Calculated properties

SOGGA run on tetragonal Al2Cu2Pd2TiZr in P-4m2, No. 115, W_{Ti} defect, 1 out of 4 (remark: doubtful: it includes the strain energy of another functional's geometry) finished: ΔE_sub = 2.18 eV